First-principles data

Task: estimate the PET-OMat-S+D3(BJ) (machine-learned potential) result for Ge3Hf3N8 (#174) (-3% (0001) biaxial strain, out-of-plane dimension fixed).
Answer: energy relative to the unstrained structure 21.84 meV atom⁻¹ and half-trace of the in-plane stress tensor (compression negative) -7.104 GPa

Task: estimate the PBEsol result for W2ZnCdO8 (#3) (biaxially strained by +3% in the (010) plane).
Answer: energy relative to the unstrained structure 13.68 meV atom⁻¹ and half-trace of the in-plane stress tensor (compression negative) 6.247 GPa

Q: What does r2SCAN+rVV10 give for cubic TiLaO3 (#221) (biaxially strained by -2.4% in the (001) plane) (remark: doubtful)?
A: The energy relative to the unstrained structure is 16.93 meV atom⁻¹.

Task: estimate the PET-OMAD-S (machine-learned potential) result for B1 TaC (+0.75% strain applied along the [111] axis).
Answer: energy relative to the unstrained structure 0.475 meV atom⁻¹ and tension-positive uniaxial stress 2.001 GPa

Q: What does r2SCAN give for TiZrBa2O6 (#225) (+2% (001) biaxial strain, out-of-plane dimension fixed)?
A: The energy relative to the unstrained structure is 13.35 meV atom⁻¹ and the half-trace of the in-plane stress tensor (compression negative) is 7.365 GPa.

Q: What does MACE-MPA-0+D3(BJ) (machine-learned potential) give for Sc3In2N5 (R-3m) (-0.75% biaxial strain in the (0001) plane)?
A: The energy relative to the unstrained structure is 1.937 meV atom⁻¹ and the half-trace of the in-plane stress tensor (compression negative) is -3.592 GPa.

Task: estimate the SevenNet-l3i5 (machine-learned potential) result for MoZrSi4 (#3) (+1.6% strain along the [001] axis, no transverse cell relaxation).
Answer: energy relative to the unstrained structure 2.367 meV atom⁻¹ and tension-positive uniaxial stress 3.006 GPa

Q: What does MACE-MPA-0 (machine-learned potential) give for HfPbO3 (#38) (biaxially strained by -1.2% in the (100) plane)?
A: The energy relative to the unstrained structure is 3.918 meV atom⁻¹ and the half-trace of the in-plane stress tensor (compression negative) is -3.688 GPa.

Q: What does PET-OMAD-S (machine-learned potential) give for InGa2B2P5 (I-4m2) (+0.5% biaxial strain in the (001) plane)?
A: The energy relative to the unstrained structure is 0.462 meV atom⁻¹ and the half-trace of the in-plane stress tensor (compression negative) is 0.854 GPa.

Q: What does MACE-MPA-0 (machine-learned potential) give for CuGd2O4 (#139) (-0.5% strain applied along the [110] axis)?
A: The energy relative to the unstrained structure is 0.281 meV atom⁻¹ and the tension-positive uniaxial stress is -1.388 GPa.

Q: What does PET-OMat-S (machine-learned potential) give for a 2D sheet of Ge2TeSe (+2% uniaxial strain along the shortest lattice vector)?
A: The energy relative to the unstrained structure is 1.504 meV atom⁻¹ and the 2D uniaxial stress σ (positive in tension) is 0.495 N/m.

Q: What does MACE-MPA-0 (machine-learned potential) give for AlGaSc2O6 (#187) (+2.4% strain along the [11-20] axis, no transverse cell relaxation)?
A: The energy relative to the unstrained structure is 5.401 meV atom⁻¹ and the tension-positive uniaxial stress is 6.369 GPa.

Task: estimate the MEAM (force field) result for Al2Ti (#65) (-1.2% strain applied along the [100] axis).
Answer: energy relative to the unstrained structure 0.869 meV atom⁻¹ and tension-positive uniaxial stress -1.401 GPa

Q: What does GFN1-xTB (tight binding) give for cubic AlP (biaxially strained by -2% in the (110) plane)?
A: The energy relative to the unstrained structure is 7.817 meV atom⁻¹ and the half-trace of the in-plane stress tensor (compression negative) is -2.971 GPa.

Q: What does PET-OMat-S+D3(BJ) (machine-learned potential) give for beta-tridymite SiO2 (#194) (biaxially strained by +1.2% in the (0001) plane)?
A: The energy relative to the unstrained structure is 4.245 meV atom⁻¹ and the half-trace of the in-plane stress tensor (compression negative) is 3.272 GPa.

Task: estimate the PBEsol result for TiZr2HfO8 (#21) (biaxially strained by +2% in the (001) plane).
Answer: energy relative to the unstrained structure 5.729 meV atom⁻¹ and half-trace of the in-plane stress tensor (compression negative) 3.607 GPa

Task: estimate the r2SCAN result for AlSb (#216) (biaxially strained by +4.5% in the (111) plane).
Answer: energy relative to the unstrained structure 41.36 meV atom⁻¹ and half-trace of the in-plane stress tensor (compression negative) 4.803 GPa

Q: What does PET-OMAD-S (machine-learned potential) give for GeSi11 (#5) ([100]–[010] shear strain: +1.5%)?
A: The energy relative to the unstrained structure is 0.920 meV atom⁻¹ and the shear component of the stress tensor is 0.947 GPa.

Q: What does PBEsol give for cubic NbKO3 (biaxially strained by +0.75% in the (001) plane)?
A: The energy relative to the unstrained structure is 2.019 meV atom⁻¹ and the half-trace of the in-plane stress tensor (compression negative) is 3.361 GPa.

Q: What does r2SCAN give for ZnMgSe2 (#186) (biaxially strained by +3.6% in the (0001) plane)?
A: The energy relative to the unstrained structure is 18.73 meV atom⁻¹ and the half-trace of the in-plane stress tensor (compression negative) is 3.364 GPa.

Q: What does PBEsol give for SnK2GeCl6 (#6) (biaxially strained by -0.75% in the (100) plane)?
A: The energy relative to the unstrained structure is 0.295 meV atom⁻¹ and the half-trace of the in-plane stress tensor (compression negative) is -0.132 GPa.

Q: What does r2SCAN give for Rb6ClBr5 (#12) (biaxially strained by +0.5% in the (100) plane)?
A: The energy relative to the unstrained structure is 0.145 meV atom⁻¹ and the half-trace of the in-plane stress tensor (compression negative) is 0.176 GPa.

Q: What does LDA give for Bi3SbTe6 (#160) (-3% (0001) biaxial strain, out-of-plane dimension fixed)?
A: The energy relative to the unstrained structure is 20.55 meV atom⁻¹ and the half-trace of the in-plane stress tensor (compression negative) is -3.601 GPa.

Task: estimate the PET-OMAD-S (machine-learned potential) result for PbSiGe2 (P3m1) (-1.6% biaxial strain in the (0001) plane).
Answer: energy relative to the unstrained structure 4.035 meV atom⁻¹ and half-trace of the in-plane stress tensor (compression negative) -1.530 GPa

Q: What does PET-OMat-S (machine-learned potential) give for monoclinic HfO2 (biaxially strained by +3% in the (100) plane)?
A: The energy relative to the unstrained structure is 24.56 meV atom⁻¹ and the half-trace of the in-plane stress tensor (compression negative) is 10.38 GPa.

Q: What does AM05 give for Al4In4P4Sb3As (#160) (biaxially strained by +1% in the (0001) plane)?
A: The energy relative to the unstrained structure is 2.055 meV atom⁻¹ and the half-trace of the in-plane stress tensor (compression negative) is 1.257 GPa.

Q: What does SevenNet-l3i5 (machine-learned potential) give for a 2D sheet of FeCuCl4 (+1% in-plane biaxial strain)?
A: The energy relative to the unstrained structure is 0.879 meV atom⁻¹ and the average in-plane stress (tensile positive) is 0.373 N/m.

Q: What does GFN1-xTB (tight binding) give for SnGe (#156) (biaxially strained by +2.4% in the (0001) plane)?
A: The energy relative to the unstrained structure is 9.108 meV atom⁻¹ and the half-trace of the in-plane stress tensor (compression negative) is 2.011 GPa.

Task: estimate the rev-vdW-DF2 result for W2S3Te (#44) (+1% strain applied along the [100] axis).
Answer: energy relative to the unstrained structure 1.201 meV atom⁻¹ and tension-positive uniaxial stress 1.874 GPa

Q: What does MACE-MPA-0 (machine-learned potential) give for ReK2Cl3Br3 (#160) ([0001]–[1-100] shear strain: +1.5%)?
A: The energy relative to the unstrained structure is 0.086 meV atom⁻¹ and the shear component of the stress tensor is 0.081 GPa.

Q: What does MACE-MPA-0 (machine-learned potential) give for Ni2ZnO4 (#227) (+3.6% (111) biaxial strain, out-of-plane dimension fixed)?
A: The energy relative to the unstrained structure is 29.90 meV atom⁻¹ and the half-trace of the in-plane stress tensor (compression negative) is 12.43 GPa.

Task: estimate the PET-MAD-S 1.6 (machine-learned potential) result for rhombohedral Sb (-0.5% strain applied along the [11-20] axis).
Answer: energy relative to the unstrained structure 0.123 meV atom⁻¹ and tension-positive uniaxial stress -0.251 GPa